Calculated properties

- Rb₂MgHF₃, slab model of the (100) surface, thickness ≈ 10 Å, indexed as {100} in the underlying tetragonal cell, K substituted for the outermost Rb: PBEsol thickness between the outermost atoms 8.192 Å, first-neighbor distance from a substitutional site to the film's host atoms 2.693 Å
- Zr₅S₈ (space group R3̄m, no. 166), tellurium substitutional on sulfur (Te_S) (4-fold site), 1 in every 32 substituted: LDA (remark: doubtful: it includes the strain energy of another functional's geometry) substitution energy E_sub 2.20 eV
- FrOsF₆ (space group R3̄, no. 148), neutral lithium interstitial (Liᵢ), 24-atom supercell: HSE06 (remark: doubtful) computed widest band gap in the vicinity of the Fermi level 2.018 eV
- ZnIn₂SnAs₄ (space group I4̄2m, no. 121), cadmium substitutional on zinc (Cd_Zn), 1 in every 4 substituted: LDA (remark: doubtful: it includes the strain energy of another functional's geometry) substitution energy E_sub 0.26 eV
- Ba₂InTe₄ (space group P2₁/m, no. 11): PET-OMat-S (machine-learned potential) (remark: without LO-TO splitting) highest phonon wavenumber at q = 0 (without LO–TO splitting) 179 1/cm
- Fe₂Co₂Al (space group R3̄m, no. 166), (0001)-oriented surface, 4.1 Å thick film: TASK magnetic moment 1.77 μB per atom
- Au₈Zn₂Sn (space group C2/m, no. 12), (1 0 0)-oriented surface, 7.1 Å thick film: HSE06 (remark: doubtful: it includes the strain energy of another functional's geometry) surface energy σ 0.94 J m-2
- Ta₅Ru₆Cu (space group Immm, no. 71): PBEsol D(E) averaged from about 0.4 eV below to about 0.4 eV above E_F 0.732 states/eV per atom, Hill-averaged shear modulus G_H 77.78 GPa, Hill-averaged Young's modulus 212.8 GPa, Poisson's ratio ν_H in the Hill approximation 0.368, polycrystalline P-wave velocity 5.064 km/s, polycrystalline transverse sound velocity 2.312 km/s
- B₆As₅Sb (space group Pm, no. 6), neutral boron vacancy (V_B) (site 5 of 6), 48-atom supercell: GFN1-xTB (tight binding) computed widest band gap in the vicinity of the Fermi level 0.659 eV, computed occupied-unoccupied gap 0.000 eV
- LaScGeO₅ (space group C2/c, no. 15), barium substitutional on lanthanum (Ba_La), 1 in every 4 substituted: TASK total magnetic moment per cell 1 μB, largest on-site spin moment 0.726 μB
- Ti₅NbAl₂C₄ (space group P3m1, no. 156): vdW-DF2 D(E) averaged from about 0.4 eV below to about 0.4 eV above E_F 0.353 states/eV per atom
- LaRuSbO₆ (space group P312, no. 149): r2SCAN largest on-site spin moment 1.307 μB
- MgPt₂Ga (space group P4/mmm, no. 123), neutral platinum vacancy (V_Pt), 32-atom supercell, referenced to the pure elements: r2SCAN formation energy 1.76 eV
- IrPtCuAl (space group F-43m), Au substituting for Pt, 1 in 8: r2SCAN D(E) averaged from about 0.4 eV below to about 0.4 eV above E_F 0.338 states/eV per atom
- ScSbSe₃ (space group P2₁/m, no. 11), free-standing 2D crystal, thickness 1 layer: rVV10 electron affinity (EA) 4.74 eV
- Zn2PN3 (space group Cmc21), As substituting for P, 1 in 6: PBEsol substitution energy E_sub 2.77 eV
- Ba₃ZrFe₂O₉ (space group P3̄m1, no. 164), sulfur substitutional on oxygen (S_O) (next to 2 Fe), 3.7% S-doped: r2SCAN total magnetic moment per cell 24 μB
- SrAgVTe3 (space group P21/m), (010) surface, 6.3 Å film: PBEsol surface energy σ 0.55 J m-2
- ordered Hf₀.₅Zr₀.₅SSe (space group Cm, no. 8), free-standing 2D crystal, thickness 1 layer: HSE06+D3 computed E_g (direct) 1.575 eV
- AuCu₄ (space group I4/m, no. 87): HSE06 (remark: doubtful: it includes the strain energy of another functional's geometry) ΔH_f -0.04 eV per atom
- YbPdZn, slab model of the (001) surface, thickness: approx. 8 Å: rev-vdW-DF2 workfunction 3.03 eV
- La₂AgGa₁₀ (space group C2/m, no. 12): PBEsol (remark: doubtful: it relaxed to a cell whose proportions differ from the given one's by over 8%) volume 19.5 Å³ per atom
- NaTiAlTaO₆ (space group R3, no. 146): PBEsol ρ_calc 5.408 g/cc, ⟨d_NN⟩ 1.946 Å, a-axis lattice constant 5.269 Å, length of lattice vector c 14.36 Å, average distance between Al and its 3 nearest neighbours 1.839 Å, average distance between Ti and its 3 nearest neighbours 1.943 Å
- TaCo₆Ge₆ (space group P6/mmm, no. 191), (101̄1)-oriented surface, 3.7 Å thick film: r2SCAN D(E) averaged from about 0.2 eV below to about 0.2 eV above E_F 0.750 states/eV per atom